DFT results

ωB97M-V//r2SCAN+rVV10 gives the reaction [C5HF6O2]* + Mo(CO)6 → [C5HF6O2]Mo(CO)5* + CO at a full inhibitor layer of hexafluoroacetylacetone (enol) (bound by Hhfac + OH* → C5HO2F6* + H2O; 2.7 per nm²), less one molecule per cell, on amorphous Al2O3 film surface with an areal OH density of 7.2/nm² (1.11 nm² cell) (remark: not checked against measurements; one patch of a glass that a learned potential made; the slab has a lower form) a transition-state level, with the zero of energy at the separated reactants of 0.99 eV, an activation energy from the adsorbed state of 1.59 eV, a final-state energy with products adsorbed, relative to reactants at infinite separation of 0.94 eV and a ΔEr for non-interacting reactants going to non-interacting products of 0.95 eV.